DFT results

formula & case & method & remark & increase in infrared intensity per cell (equivalent single line of the same height) [km/mol] \\
\hline
adsorbate-free Al(111) & gain peak (mostly the antisymmetric deformation of CH3 bonded to N) in the infrared difference spectrum (after less before, reacting groups only, field normal to the surface, 20 cm-1 line width) of the step SiMe3* → SiMe2* + Me* (earlier: SiMe3(NMe2) dissociates at its bond to NMe2), 1.1 nm² supercell & r2SCAN+rVV10 & not checked against measurements; the product may have lower forms & 2.9 \\
β-Si₃N₄(0001) with 6.0 OH/nm² and 6.0 NH/nm² & gain peak (mostly the antisymmetric deformation of CH3 bonded to N; the highest in wavenumber of 3 such) in the infrared difference spectrum (after less before, reacting groups only, field normal to the surface, 20 cm-1 line width) of the step O-H* + Hf(NMe2)4 → O-Hf(NMe2)3* + HNMe2, 1.5 nm² supercell & r2SCAN+rVV10 & not checked against measurements; the product may have lower forms & 8.8 \\